First-principles data

| Crystal | System | Theory | Remark | E_seg relative to a substitutional site in bulk NiSi2 (negative if bound) [eV] |
|---|---|---|---|---|
| P_Si at the coincidence-site-lattice interface between Si-terminated NiSi2(111) and O-terminated α-quartz SiO2(0001) | substituting on the most open Si site, one solute atom per 0.88 nm², matched at 7:4 surface cells, rotated by 19.1°, SiO2 strained by 2.4% and 2.4% | r2SCAN meta-GGA | not checked against measurements; an idealized interface, with no sites tried inside the SiO2; the partner has distorted | -0.85 |